LAK with a full core hole on r²SCAN geometries gives an O atom (neighbours Ga at 1.87 Å (which has 4 O), Zn at 2.00 Å (4 O), Zn at 2.06 Å (3 O), Zn at 2.08 Å (4 O)) in a-Ga-Zn-O (cation ratio Ga:Zn = 1:5) (defect-free, quenched sample 1, 1 eV broadening, energy scale calibrated to ZnO's measured peak) (remark: not checked against measurements; a learned potential made the glass) an O K-edge XAS peak cross-section (1st of 2 peaks) of 1.12 Mb and an oxygen K-edge photoabsorption cross section at peak 2 of 2 of 1.13 Mb.
rev-vdW-DF2 predicts that the reaction Ru(tmm)(CO)3* → Ru(CH2C(CH)CH2)(CO)3* + H* on Al/Ru-terminated RuAl(110) (tmm: trimethylenemethane) (remark: this method missed its lab check; a pose with a barely broken bond is lower) has an Ea from the adsorbed reactant of 0.29 eV.
BEEF-vdW on rev-vdW-DF2 geometries gives an ordered monolayer of the sulfonic acid C8H18O3S (R-SO3H → RSO3* + H*, R = octyl, H* on a surface anion) on pristine m-ZrO2(001) (3.73 molecules per nm², 1 per cell) (remark: not checked against measurements; the surface may rebuild to a lower form) a reaction energy per molecule relative to the uncoated surface and gas-phase molecules (negative = favorable) of -2.55 eV.
PBE0-D3(BJ)//ωB97X-D3(BJ) gives the gas-phase dissociation YH(OiPr)2 → YH(OiPr) + OiPr (remark: not checked against measurements) a bond dissociation energy D_0 of 4.77 eV.
rev-vdW-DF2 gives OH adsorbed on Ir(111) precovered with 2.9 CH2CHCH2 per nm² (1.03 nm² cell) (remark: this method missed its lab check on clean surfaces) a formation energy w.r.t. H2O(g) + H2(g) of 0.11 eV and a ΔE_ads relative to the clean surface (positive = weaker adsorption) of -0.09 eV.
B3LYP-D4/C-PCM gives the aqueous cleavage of the Ga-O bond of GaCl2(H2O)-OGa(OH)2(H2O) (a cluster model of Ga2O3) by H2O2 (keeping its O-O bond) (3 further explicit waters, etchant at 1 mol/L, a path on which the metal first binds the new group) (remark: this method missed its lab check; the metal has fewer neighbors than in many solids, so may react far more easily than its film; the metal may hold too few waters; ωB97M-V's barriers on metals are below measured ones; forms with a further bridge, which can be much lower, were left out) a ΔG at 25 °C from the lower to the upper of the two points defining the ωB97M-V barrier of 45.5 kJ mol⁻¹.
HSE06-D3(BJ)//r²SCAN+rVV10 predicts that the reaction Al* + 3 F* + Hdmae(g) → Al vacancy + AlF2(dmae)(g) + HF(g) (dmae = 2-dimethylaminoethoxide) at a top Al atom (originally bonded to 5 F) on alpha-AlF3 (01-12), 5-fold coordinated site (1.92 nm² cell) (remark: r2SCAN+rVV10 missed its lab check on which materials etch) has an energy change of the overall reaction per etched atom of 4.35 eV.
HSE06-D3(BJ)//r²SCAN+rVV10 gives the reaction Al(CH3)2* → AlCH3* + CH3(g) (desorption of a radical) at a surface As atom on otherwise uncovered (110) surface of InAs (1.57 nm² cell) (remark: not checked against measurements) a desorption energy (E_des) of 2.97 eV.
HSE06 ΔSCF on r²SCAN+rVV10 geometries gives an F atom (in F6W; bonded to W, and to Zn of the surface; one of 3 alike) of reacted WF6 (split into F5W (on O and Zn) and F (on Zn)) on fluorinated wurtzite ZnO(10-10) with 11.9 F per nm² (coverage 0.75 per nm²) (remark: not checked against measurements; the surface is metastable, as it has a lower form; other products may be lower) a F 1s core-electron binding energy shift (ΔCEBE) relative to F bound to W in an isolated WF6 molecule of -1.23 eV.
r2SCAN meta-GGA predicts that sulfur interfacial diffusion at the coincidence-lattice interface of Cu(111) against Ru(0001) (matched at 13:12 surface cells, rotated by 16.1°, Ru strained by -2.7% and -2.7%) (remark: this method missed its lab check; an idealized interface) has a sum of migration energy along [-101] and any defect formation energy of 1.37 eV, a sum of migration energy along [1-21] and any defect formation energy of 1.37 eV, a change in diffusion activation energy from bulk to boundary (direction of lowest activation energy) of -0.11 eV and a minimum Qgb plus segregation energy, relative to lattice diffusion of -0.70 eV.
DD-r²SCAN gives the La–H complex (La_Hf–H_i) in monoclinic HfO2 (in its lowest form at each charge) (remark: not checked against measurements) an algebraically smallest eigenvalue of Pij, the elastic dipole tensor, in the -2 charge state with EF at the valence-band edge (positive if the crystal expands) of 17.6 eV, a median eigenvalue of Pij for q = -2 and EF = Ev (positive = lattice expansion) of 19.8 eV and an elastic dipole tensor, max. principal value (q = -2, EF at VBM, > 0 for expansion) of 29.1 eV.
rev-vdW-DF2 predicts that HCl on the Si-terminated PtSi(011) surface (axes b < a < c) with a precoverage of 10.1 F per nm² (1.58 nm² cell) (remark: the surface itself rearranges; the layer rearranges into a lower form than its reference; an adsorbed state may be short-lived; the layer has a lower arrangement that the search missed; may include a further rebuilding of the surface) has a d(Cl–H) in the adsorbate of 1.29 Å.
r2SCAN meta-GGA predicts that an O atom (bonded to 1 In and 2 Ga; 3.55 Å from the defect) at interstitial H (charge +1; as a hydroxyl; nearest metals Ga at 2.2 Å, Ga at 2.4 Å, Zn at 2.5 Å, In at 3.0 Å and In at 3.0 Å) in amorphous indium gallium zinc oxide with an atomic ratio of In:Ga:Zn = 3:2:1 (remark: such values missed their lab check; a learned potential made the glass) has a C_Q(¹⁷O) of 5.89 MHz and a ηQ of 0.21.
HSE06 hybrid DFT predicts that La on Hf's site next to W on Hf's site in HfZrO4 in Pc (an ordered alloy, in its lowest form at each charge) (remark: it may have changed its form; not checked against measurements) has a formation energy relative to the unstrained crystal at +1.5% hydrostatic volume strain, charge +1, Fermi energy at the valence band edge of -226 meV and a change in defect formation energy at +2% biaxial strain in the (001) plane for charge state +1, with the Fermi level at the VBM of -623 meV.
r²SCAN-D4//ωB97X-D3(BJ) predicts that the gas-phase dissociative ionization e⁻ + GeH3(hmds) → GeH2(hmds)⁺ + H + 2 e⁻ (hmds: bis(trimethylsilyl)amido) (remark: not checked against measurements) has a thermodynamic threshold (T = 0 K) of 9.63 eV.
transition-state theory on r²SCAN+rVV10 gives an Al adatom on Ta(100) (remark: this method missed its lab check on barriers) a k_hop per path along the easiest direction (T = 25 °C) of 3.8e-12 s⁻¹, a k_hop per path along the easiest direction (T = 100 °C) of 2.9e-07 s⁻¹, a k_hop per path along the easiest direction (T = 250 °C) of 0.11 s⁻¹ and a k_hop per path along the easiest direction (T = 400 °C) of 130 s⁻¹.